First-principles data

With r2SCAN+rVV10//rev-vdW-DF2, we obtain for solid Ba(C14H23)2(thf) (C14H23 has SMILES CC(C)c1cc(C(C)C)c(C(C)C)[cH-]1) (molecular crystal, space group C2/c, 2 formula units per primitive cell, hypothetical packing copied from the Sr analogue) (remark: the same calculation in rev-vdW-DF2 missed its lab check on differences between like compounds) a ΔE<sub>sub</sub> (static, no vibrations) of 191.1 kJ mol⁻¹ and a molar enthalpy of sublimation at T = 298 K, taken as the electronic sublimation energy minus 2RT of 186.1 kJ mol⁻¹.